With r²SCAN, we obtain for Y2Mn2Ga2Ge (space group C2/m) a mean distance from the Ge site to its 2 nearest neighbours of 2.277 Å.

Calculations on LaYGeN₂O₂ (space group P3m1) with HSE06 (remark: doubtful: two programs disagree under PBEsol) yield a mean distance from the Ge site to its 2 nearest neighbours of 1.671 Å.